Simulation summary

## F8 Na1 Np2 (C2/m)
r2SCAN+U results
calculated whole band gap of the insulating spin: 6.49 eV

## C₁₂H₁₂ClNO₅ (P2₁)
r2SCAN+rVV10 results
electron effective mass: 5.30 electron masses

## H7 K1 Mg2 Na2 (I4/mmm)
r2SCAN+rVV10 shifted to the HSE06 gap results
refractive index at 589 nm (across c): 1.80
refractive index at 589 nm (along c): 1.79

## NiRhPtSn (F-43m)
r²SCAN results
absorption of a small sphere in water (400 to 700 nm): 16 μm²/μm³
absorption of a small sphere in water (700 to 1350 nm): 7.3 μm²/μm³

## Ba1 Fe2 Nb2 O24 P6 (P2₁/c)
r2SCAN+U results
nearest neighbours (P–O): 1.50 Å
nearest neighbours (Nb–O): 1.94 Å
nearest neighbours (Fe–O): 1.95 Å
nearest neighbours (Ba–O): 2.69 Å

## Ga3 Ge2 Pt1 Sc2 Y1 (Amm2)
r²SCAN results
mean interband ε2 from 800 to 2500 nm: 23

## Gd2O2(CO3) (Ama2)
r2SCAN shifted to the HSE06 gap results
onset of direct absorption at 1 per μm: 6.22 eV
calculated onset above band gap: 0.25 eV
onset of direct absorption at 10 per μm: 6.54 eV
direct absorption at 589 nm: 0.00 per μm
efficiency of an ideal solar cell 0.5 μm thick by direct absorption: 0.0 %

## Ir4 Mo1 Rh1 (Cmmm)
r²SCAN results
resistivity times mean free path along worst axis: 12.7 ×10⁻¹⁶ Ω m²